HSE06 predicts that a carbon dopant on an oxygen site (C_O) in Ti3O3N2 in Cmcm, No. 63 (Wyckoff 4c, x = 0, y = 0.75, z = 0.25) (remark: further charges may be stable) has an E(+4/−2) - E_VBM of 1.87 eV and an E_CBM - E(+4/−2) of 0.86 eV.

HSE06 gives the (001) surface of Cu3Nb2O8 in P-1 (ending in half a plane of Cu over O, from the bulk band edges) an IP of 8.18 eV.

r²SCAN with HSE06 band edges predicts that Sr vacancy in SrZnF4 in I41/a (in the growth that favours it most) has an E_f(q = +2, EF = E_VBM) of 4.75 eV, an E_f(q = 0, EF = E_VBM) of 4.28 eV, an E_f(q = -1, EF = E_VBM) of 5.41 eV and an E_f(q = -2, EF = E_VBM) of 6.71 eV.

r²SCAN predicts that the (10-1) surface of CuTi(PO4)2 in P21/m (ending in 2 O over O, from the bulk band edges) has an IP of 7.68 eV.

r²SCAN gives the (10-11) surface of MnIn4SnS8 in R3m (ending in Sn over S) a WF of 5.55 eV.

HSE06 gives the oxygen-titanium pair (O_S–Ti_Mo) in 2H-molybdenum disulfide a complex binding energy (positive if bound) for O_S (q = 0) + Ti_Mo (q = 0) -> (O_S-Ti_Mo) (q = 0) of 0.43 eV, a complex binding energy (positive if bound) for O_S (q = 0) + Ti_Mo (q = -1) -> (O_S-Ti_Mo) (q = -1) of 0.38 eV and a complex binding energy (positive if bound) for O_S (q = 0) + Ti_Mo (q = -2) -> (O_S-Ti_Mo) (q = -2) of 0.30 eV.

r²SCAN predicts that the magnesium-lithium pair (Mg_Hf–Li_i) in monoclinic hafnium oxide (remark: the host may rearrange around Mg_Hf–Li_i(+1)) has a metastable E(+1/0) - E_VBM of 0.20 eV.

r²SCAN+rVV10 gives VTe2 (vanadium ditelluride) in R3m, No. 160 an energy per unit area required to peel a layer from the bulk of 21.7 meV Å⁻², an energy per atom required to isolate a layer from the bulk of 82 meV/atom and a monolayer ionization potential of 5.32 eV.

r²SCAN with HSE06 band edges predicts that a sulfur vacancy (V_S) in BaAl4S7 in Pmn21, No. 31 (2a (0, 0.86, 0.52)) (remark: further charges may be stable) has an E_ZPL (electron capture, initial charge +2) of 2.14 eV, a lattice relaxation energy for electron capture by the +2 charge state of 1.37 eV, a mean phonon energy Eph for capture of an electron by the +2 charge state of 13 meV, a lower bound on the HR factor for electron capture at charge +2 of 103.5, a classical energy barrier to non-radiative electron capture by the defect in charge state +2 of 0.11 eV and a PL band maximum ħω_max for radiative capture of a CBM electron in charge state +2 of 0.77 eV.

DD-RSH-CAM predicts that an oxygen vacancy (V_O) in Ta6O13(TeO3)2 in P63/m, No. 176 (site multiplicity 12, Wyckoff letter i, coordinates 0.06, 0.63, 0.56) (remark: further charges may be stable) has an E(+2/0) - E_VBM of 3.04 eV and an E_CBM - E(+2/0) of 2.24 eV.

r²SCAN+rVV10 with HSE06 band edges predicts that a thulium dopant on a tellurium site (Tm_Te) in MgMoTeO6 (magnesium telluromolybdate) in P21212, No. 18 (remark: 4f levels left out) has an acceptor ionization energy (0/−1) of 1.64 eV and an E_CBM - E(0/−1) of 2.55 eV.

r²SCAN predicts that a neutral zirconium vacancy (V_Zr) in ZrSi2 (zirconium disilicide) in Cmcm, No. 63 (zirconium chemical potential at its upper limit) has an E_f (unrelaxed) of 4.25 eV and a Δμ_tot of 0.0 μB.

r²SCAN predicts that the (110) surface of chalcopyrite CuInSe2 in I-42d (ending in Se over CuIn) has a Se surface-atom displacement along the outward normal, referenced to the slab center of -0.03 Å.

r²SCAN predicts that a (010)-oriented monoclinic copper germanium sulfide surface (outermost layer CuGeS2, subsurface Cu2S2, from the bulk band edges) has an electron affinity (EA) of 4.71 eV.

r²SCAN with HSE06 band edges gives antisite germanium on the zinc sublattice (Ge_Zn) in chalcopyrite zinc germanium arsenide an E(+2/+1) - E_VBM of 0.74 eV, an E_CBM - E(+2/+1) of 0.29 eV, an E(+1/0) - E_VBM of 0.98 eV and a donor ionization energy (+1/0) of 0.05 eV.

r²SCAN gives the (010) facet of Ni3B (trinickel boride) in Pnma, No. 62 (outermost layer Ni, subsurface NiB) a mean of the two principal surface stresses (tension positive) of 2.7 N/m.